stannite Cu2HgSnTe4, substitutional Si on the Te site, 1 out of 16 by N12 -> energy of substitution 1.86 eV
Ir2MgMo (P4/mmm), substitutional Pt on the Ir site, 1 out of 16 by PBEsol -> energy of substitution -0.61 eV
LaSiZr (P4/nmm), substitutional Nb on the Zr site, 1 out of 8 by PET-OMat-S (machine-learned potential) -> energy of substitution 0.19 eV
CaZnGe (P63/mmc), Cu substituting for Zn, 1 in 8 by HSE06 -> energy of substitution 0.23 eV
HfNiAuAl (P-3m1), Sc substituting for Hf, 1 in 8 by r2SCAN -> energy of substitution -0.45 eV
AgS2Y (P2/m), substitutional Cd on the Ag site, 1 out of 8 by vdW-DF3-opt2 (remark: doubtful: it includes the strain energy of another functional's geometry) -> energy of substitution 0.57 eV
nickel cobalt sulfide (I41/amd), substitutional Ga on the Ni site, 1 out of 4 by r2SCAN -> energy of substitution -0.39 eV
PbS2Sn (R3m), substitutional Sb on the S site (6-fold site), 1 out of 14 by LDA (remark: doubtful: it includes the strain energy of another functional's geometry) -> energy of substitution 1.46 eV
RbScTe2 (R-3m), substitutional Sb on the Te site, 1 out of 14 by r2SCAN+D3(BJ)-ATM (remark: doubtful: the k-mesh, or the interpolation on it, may be too coarse) -> energy of substitution 2.13 eV
corundum-type indium oxide (R-3c), substitutional Na on the In site, 1 out of 16 by r2SCAN -> energy of substitution 4.65 eV
La2FeZnC (P4/mmm), Cd substituting for Zn, 1 in 6 by r2SCAN (remark: doubtful: the cells may be in different spin or electronic states, so their differences needn't come from the stated change) -> energy of substitution -1.17 eV
aluminum nitride (R3m), substitutional P on the N site (site 2 of 5), 1 out of 35 by PBEsol+D4 -> energy of substitution 4.23 eV
CdNa2STe (P3m1), substitutional Hg on the Cd site, 1 out of 9 by r2SCAN+D4 -> energy of substitution 0.82 eV
KNa2Cu3P2 (R-3m), Pd substituting for Cu, 1 in 12 by vdW-DF-cx (remark: doubtful: it includes the strain energy of another functional's geometry) -> energy of substitution -0.14 eV
PtS7SeSn3 (Cm), substitutional N on the S site (site 4 of 5), 1 out of 14 by HSE06 (remark: doubtful: it includes the strain energy of another functional's geometry) -> energy of substitution 3.05 eV
LiYbW2O8 (P2/c), N substituting for O (site 1 of 4), 1 in 32 by PBEsol (remark: doubtful) -> energy of substitution 4.94 eV
germanium disulfide (Fdd2), substitutional Cd on the Ge site (site 1 of 2), 1 out of 12 by r2SCAN -> energy of substitution 1.29 eV
δ-AuSn (P63/mmc), Cr substituting for Au, 1 in 16 by PBEsol -> energy of substitution 1.29 eV
pilsenite (Bi4Te3), substitutional Y on the Bi site (6-fold site), 1 out of 16 by r2SCAN -> energy of substitution -3.33 eV
Zn3Mo2O9 (P21/m), As substituting for Mo (site 2 of 2), 1 in 4 by PBEsol -> energy of substitution 4.49 eV
AuCa2Ge2 (C2/m), substitutional Sr on the Ca site (11-fold site), 1 out of 12 by HSE06 -> energy of substitution 0.16 eV
Cl6Cs2Th (Fm-3m), substitutional K on the Cs site, 1 out of 8 by SevenNet-l3i5+D3(BJ) (machine-learned potential) -> energy of substitution 0.43 eV
D022 titanium trialuminide, substitutional In on the Ti site, 1 out of 16 by PBEsol -> energy of substitution 2.86 eV
Mo2S8TaV (Pmm2), substitutional In on the Mo site (site 2 of 2), 1 out of 4 by PET-OMat-S (machine-learned potential) (remark: doubtful: it includes the strain energy of another functional's geometry) -> energy of substitution 3.91 eV
pyrite-type N2Si, substitutional Ge on the Si site, 1 out of 8 by HSE06 -> energy of substitution 2.74 eV
PuRu2Si2 (I4/mmm), substitutional La on the Pu site, 1 out of 5 by LDA (remark: doubtful: it includes the strain energy of another functional's geometry) -> energy of substitution -0.65 eV
Al4As5Ga2Sb (R3), substitutional B on the Ga site (next to 4 As), 1 out of 8 by HSE06 (remark: doubtful: it includes the strain energy of another functional's geometry) -> energy of substitution 2.01 eV
Ta3AsP2 (P-6m2), Bi substituting for P, 1 in 8 by AM05 (remark: doubtful: it includes the strain energy of another functional's geometry) -> energy of substitution 4.63 eV
CaPd12Sn3 (P4/mmm), substitutional Sb on the Sn site (site 2 of 2), 1 out of 6 by LDA (remark: doubtful: it includes the strain energy of another functional's geometry) -> energy of substitution 0.36 eV
HgPb3Sn2Te6 (Pm), substitutional Al on the Pb site (site 2 of 3), 1 out of 6 by MACE-MPA-0 (machine-learned potential) -> energy of substitution 0.29 eV
Ir4La2Sb3Sc (C222), substitutional Pd on the Ir site (site 1 of 3), 1 out of 12 by optB88-vdW (remark: doubtful: it includes the strain energy of another functional's geometry) -> energy of substitution -0.74 eV
damiaoite (In2Pt), substitutional Co on the Pt site, 1 out of 8 by PET-OMat-S (machine-learned potential) -> energy of substitution 1.78 eV